Computed values

Compound  Space group  Case  Method  Remark  Result
hydroxylated hexagonal La2O3(0001) (10.0 OH/nm²)  -  Cl atom (in ClMoO2; bonded to Mo) of the adsorbed product of the step O-H* + MoO2Cl2 → O-MoO2Cl* + HCl, surface coverage 0.83 nm⁻²  r2SCAN ΔSCF on r2SCAN+rVV10 geometries  not checked against measurements; one of several forms of this termination; the surface is metastable, as it has a lower form; the product may have lower forms  initial-state Cl 2p3/2 chemical shift referenced to Mo-bonded Cl in the free MoO2Cl2 molecule -3.05 eV
amorphous SiO2 of low density  -  one triplet O2 molecule, at one cell's lowest site, centred 3.25 Å from the nearest atom of the undisturbed glass, closest contact O to O 3.19 Å  r2SCAN+rVV10  not checked against measurements; the glass is a bond-switching model; the search can miss sites where the gas takes an electron or reacts  E_sol (vs. free gas, < 0 if bound) -0.27 eV; zero-point energy correction to the solution energy 0.02 eV
amorphous InGaZnO4  -  Ga atom (bonded to 4 O; 3.88 Å from the defect) at interstitial H (charge -1; as a hydroxyl; nearest metals Ga at 2.4 Å, Ga at 2.6 Å, Zn at 2.9 Å, In at 2.9 Å and Zn at 3.0 Å)  r2SCAN  not checked against measurements; a learned potential made the glass; it may ionize in a larger cell; metals trap two of the electrons, and in HSE06 such forms are almost never as stable as charge +1; includes a lasting rearrangement of the glass; without the cell's charged background, about 0.2 eV higher per unit of positive charge; with the core hole its sign may differ  Ga 1s binding energy shift in the initial-state approximation, relative to the Ga mean in the pristine film -0.22 eV; initial-state ΔBE(Ga 1s) vs. the same atom without the defect -0.06 eV
amorphous HfO2 with 6.7 OH per 100 Å² of surface  -  reaction Hf(NEtMe)4 → HfC12H32N4(H)* (in which the surface's O-H bond parts, with what it took from the surface in brackets; Hf(NEtMe)4 = tetrakis(ethylmethylamido)hafnium) at a full inhibitor layer of butylphosphonic acid (bound by BuPO3H2 + OH* → PC4H10O3* + H2O; 3.3 per nm²), less one molecule per cell,, 1.19 nm² supercell  ωB97M-V//r2SCAN+rVV10  not checked against measurements; from a constrained structure, not a true saddle; one patch of a glass that a learned potential made  transition-state energy relative to the separated reactants -1.55 eV; change in transition-state energy due to the inhibitor (inhibited − uninhibited, most favorable site on each) 0.10 eV
zinc-blende InP  F-43m, no. 216  P self-interstitial, charge +2, spin 1/2, about C3v symmetry, nucleus: In with 4 P at 2.55 to 2.57 Å, 5.76 Å from the atom with the most spin  PBEsol on HSE06 geometries  this charge is never the stable one; the isotropic part lacks core polarization  isotropic hyperfine coupling constant a_iso for ¹¹⁵In 37.3 MHz; b(¹¹⁵In) (A∥ = a + 2b) 6.18 MHz
zinc-blende AlSb  -  F interstitial defect  r2SCAN+rVV10  -  closest fluorine–aluminum distance, charge state +1 1.73 Å
Hf2S  P6_3/mmc, no. 194  relaxed using the r2SCAN functional  PBEsol + Boltzmann transport with a constant mean free path  the same calculation in r2SCAN missed its lab check  ordinary R_H at 295 K (H ∥ a, low-field limit, negative if electron-like) -14.4 ×10⁻¹⁰ m³/C; normal Hall coefficient at 295 K in a weak magnetic field parallel to c (negative for n-type conduction) 0.406 ×10⁻¹⁰ m³/C; ordinary Hall effect (OHE) coefficient averaged over orientations at 295 K (weak field, negative for electrons) -9.48 ×10⁻¹⁰ m³/C
otherwise H-passivated Si(001)-(2×1) surface  -  band of the Ge-O stretch of OH bonded to Ge (one mode per cell) at the reacting site after the step H2O(g) → OH* + H* (at the two atoms of one dimer (bare Ge and bare Ge)), cell area 2.4 nm²  PBEsol  the product may have lower forms  ⟨d⟩ of the stretching bonds 1.807 Å
bare Cu(111) surface  -  reaction Ru(EtCp)2 → C14H17Ru* + H* (by C-H scission; Ru(EtCp)2 = bis(ethylcyclopentadienyl)ruthenium) at a full inhibitor layer of ethanol (bound by EtOH → C2H5O* + ½ H2; 4.7 per nm²), cell footprint 1.48 nm², gas pressure set to 10 Pa  transition-state theory on rev-vdW-DF2//r2SCAN+rVV10  not checked against measurements; an unconfirmed saddle; the inhibitors move aside, over an unknown barrier; with estimated vibrations  activation energy for reaction out of the adsorbed state from the Arrhenius equation at 250 °C 1.56 eV; log10 of the first-order rate constant for reaction of the adsorbed species, in s⁻¹, at 250 °C -1.2; log10 of the backward rate constant (s⁻¹) at 250 °C 6.7; base-10 logarithm of the reactive sticking coefficient, 250 °C -15.6
a Si dangling bond (backed by two Si and one Ge) with added F near the interface of HfO2/SiO2 on Si0.5Ge0.5(001) strained to Si  -  0.6 Å into the Si0.5Ge0.5 from interface 1, the upper (001) face of Si0.5Ge0.5 against SiO2  HSE06  one site in one model; shallow levels aren't counted; a lower structure may be missing  charge state with the lowest formation energy at every Fermi level in the Si0.5Ge0.5 gap 0.00 e
Co(tmeda)Cl adsorbed on Co/Si-terminated CoSi(100) precovered with 15.4 Si per nm²  -  1.56 nm² cell, tmeda: tetramethylethylenediamine  rev-vdW-DF2  the surface itself rearranges; an adsorbed state may be short-lived; the layer is metastable  nearest surface Si distance from adsorbate Co 2.21 Å; r_max(Co–N), adsorbate-internal bonds 2.21 Å; r_max(C–N), adsorbate-internal bonds 1.49 Å; C-C bond length of the adsorbed species 1.51 Å; internal Co-Cl bond length of the adsorbate 2.34 Å
reaction Ir(EtCp)(CO)2(g) + 1/2 H2O2(g) → Ir(s) + cyclo[C(CHCH3)CHCHCHCH](g) + 2 CO(g) + H2O(g)  -  -  r2SCAN+rVV10//rev-vdW-DF2  this method missed its lab check, putting depositions too far uphill  ΔE_elec of reaction 0.81 eV; free energy change of the reaction at 200 °C, 1 bar of each gas -1.19 eV; free energy change of the reaction at 300 °C, 1 bar of each gas -1.56 eV; free energy change of the reaction at 400 °C, 1 bar of each gas -1.93 eV
uncovered (111) face of CoSi2 with a terminal silicon–cobalt–silicon trilayer  -  C atom (bonded to O and W, and to 2 Si and Co of the surface) of intact adsorbed W(CO)6, surface coverage 0.91 nm⁻²  r2SCAN+rVV10  partly dissociated, with a bond stretched by over 18%; at best metastable, as a reacted form is lower  internuclear distance of the carbon-oxygen bond 1.39 Å; internuclear distance of the carbon-tungsten bond 2.52 Å; shortest C(adsorbate)–Si(surface) bond length 1.97 Å; length of the longest bond from carbon to surface silicon 2.17 Å; C–Co bond length to the surface 2.01 Å; vertical offset Δz from the highest non-H atom of the pre-adsorption surface 0.8 Å
gallium zinc oxide (amorphous, 1 Ga per 2 Zn)  -  O atom (bonded to 2 Ga and 1 Zn; 2.38 Å from the defect) at an O vacancy (charge +2; the missing O was bonded to 4 Zn; nearest metals Zn at 2.2 Å, Zn at 2.6 Å, Zn at 3.0 Å, Ga at 3.1 Å and Zn at 3.2 Å)  LAK on r2SCAN geometries  such values missed their lab check; a learned potential made the glass  ¹⁷O quadrupole coupling C_Q (eQV_zz/h) 3.98 MHz
gaseous CuCl(SMe2)  -  name: chloro(dimethyl sulfide)copper  ωB97X-D3(BJ)  -  distance between Cu and Cl 2.097 Å; distance between Cu and S 2.179 Å; θ(Cl–Cu–S) 178 degrees
wurtzite ZnO  P6_3mc, no. 186  complex of a H interstitial defect and substitutional N on the O site, Q = +1, S = 1/2, point group ~Cs  DD-PBE0 on HSE06 geometries  -  total spin population on the H atoms 0.05 electrons; total spin population on the N atoms 0.71 electrons; total spin population on the O atoms 0.17 electrons; total spin population on the Zn atoms 0.07 electrons
clean (100)-oriented TiN surface  -  reaction Ru(C6H6)(chd) → Ru(chd)* + C6H6* (Ru(C6H6)(chd) = (benzene)(1,3-cyclohexadiene)ruthenium) at a full inhibitor layer of bis(dimethylamino)dimethylsilane (bound by SiMe2(NMe2)2 → SiC4H12N* + C2H6N*; 1.1 per nm²), 1.78 nm² supercell  rev-vdW-DF2//r2SCAN+rVV10  not checked against measurements; its electronic state is in doubt  reaction energy from the separated reactants to the adsorbed products -0.16 eV
H3PO4-promoted aqueous hydrolysis of the Si-Si bond of Si(SiH3)F2-SiH3 (Si cluster model)  -  with 3 extra explicit water molecules and 1 M etchant, via an associative route  B3LYP-D4/C-PCM  this method missed its lab check  Gibbs energy change at 25 °C on going from the structure at the foot of the ωB97M-V barrier to the one at its top 102.4 kJ mol⁻¹
initially bare NiAl(110), after adsorbing 4.3 S per nm²  -  reaction H2S(g) → S(surface) + H2(g), 0.92 nm² cell  r2SCAN+rVV10  this method missed its lab check  mean ΔE_rxn from zero up to this coverage -1.80 eV
W  Im-3m, no. 229  H diffusing interstitially, ignoring quantum-mechanical tunneling  PBEsol + harmonic transition-state theory on rescaled r2SCAN geometries and vibrations  the same calculation in r2SCAN missed its lab check on activation energies  log10 diffusivity (m²/s, T = 100 °C) -9.5; log10 diffusivity (m²/s, T = 400 °C) -8.3; log10 diffusivity (m²/s, T = 800 °C) -7.7; apparent activation energy of the diffusion coefficient at 400 °C 0.21 eV; log10 of the diffusion pre-exponential factor D_0 (m²/s) at 400 °C -6.7
β-Si3N4(0001) with mixed NH2 (6.0 per nm²) and NH (6.0 per nm²) termination  -  reaction N-H* + N-SiH3* → (N)2SiH2* + H2 (later ligand exchange; following N-H* + SiH3(NiPr2) → N-SiH3* + HNiPr2; the grafted Si is bonded to one NH of the surface), 1.50 nm² surface cell  transition-state theory on RPBE//r2SCAN+rVV10  r2SCAN+rVV10 missed its lab check on barriers  decadic logarithm of the kinetic constant for passing over the barrier, k in s⁻¹, at 100 °C -21.0; decadic logarithm of the kinetic constant for passing over the barrier, k in s⁻¹, at 200 °C -14.2; decadic logarithm of the kinetic constant for passing over the barrier, k in s⁻¹, at 300 °C -9.7; decadic logarithm of the kinetic constant for passing over the barrier, k in s⁻¹, at 400 °C -6.6
the reaction MoHCp(CO)3* → MoHCp(CO)2* + CO* on Mo(110)  -  -  rev-vdW-DF2  it probably has a faster way to split  transition-state Mo–C bond length for the bond being broken 2.45 Å; abs(ν_imag) at the TS, rigid slab 108 cm^-1; q_ads(TS), net Bader charge -2.81 e; zero-point vibrational energy correction to the forward reaction barrier 0.00 eV
gas-phase dissociative ionization e⁻ + SnMe → Sn⁺ + CH3 + 2 e⁻  -  -  PBE0-D3(BJ)//ωB97X-D3(BJ)  not checked against measurements  E_th (thermochemical, 0 K) 9.38 eV
CoCp(CO)2 adsorbed on bare C54-TiSi2(001)  -  intact molecule, surface coverage 0.64 nm^-2  r2SCAN+rVV10  the thin slab distorts; the surface is metastable, as it has a lower form; at best metastable, as a reacted form is lower in r2SCAN+rVV10; a bond of the surface opens  largest-magnitude change in C-O bond length on adsorption (signed) 0.339 Å; largest-magnitude change in Co-C bond length on adsorption (signed) 0.242 Å; largest Δd(C-C) on adsorption 0.012 Å